Simulation summary

1. gas-phase dissociative ionization e⁻ + Zn(OH)(Me-amd) → Zn(OH)⁺ + Me-amd + 2 e⁻, Me-amd: N,N'-dimethylacetamidinato: r²SCAN-D4//ωB97X-D3(BJ) (remark: not checked against measurements) minimum energy thermochemically required for the reaction at 0 K 12.29 eV
2. the gas-phase ion-pair formation e⁻ + TaOBr → TaBr⁺ + O⁻ + e⁻: PBE0-D3(BJ)//ωB97X-D3(BJ) (remark: not checked against measurements; a ground state's spin is unsure) minimum energy thermochemically required for the reaction at 0 K 13.81 eV
3. dissociative electron attachment to gas-phase AsH(OH) forming OH⁻ and AsH: r²SCAN-D4//ωB97X-D3(BJ) (remark: not checked against measurements) minimum energy thermochemically required for the reaction at 0 K 1.62 eV
4. ionizing collision of an electron with a free SiOFBr molecule producing SiOF + Br⁺ + 2e: ωB97M-V//ωB97X-D3(BJ) (remark: not checked against measurements) minimum energy thermochemically required for the reaction at 0 K 15.33 eV